{"formula": "Zr₂InN (zirconium indium nitride)", "sg": "P6₃/mmc", "case": "S_N, 1/8 substitution", "xc": "GGA-PBEsol", "energy of substitution [eV]": 1.44}
{"formula": "VCo2Si3", "sg": "R3m", "case": "Pt substituting for Co (next to 7 Si and 1 V), 1 in 8", "xc": "r²SCAN", "energy of substitution [eV]": -0.74}
{"formula": "hexagonal GaTe", "sg": "P63/mmc", "case": "Ir substituting for Te, 1 in 16", "xc": "vdW-DF3-opt1", "remark": "doubtful: it includes the strain energy of another functional's geometry", "energy of substitution [eV]": 2.73}
{"formula": "AlB₂ (aluminum diboride)", "sg": "P6/mmm", "case": "Pd_Al, 1/24 substitution", "xc": "DFT-LDA", "remark": "doubtful: it includes the strain energy of another functional's geometry", "energy of substitution [eV]": 0.60}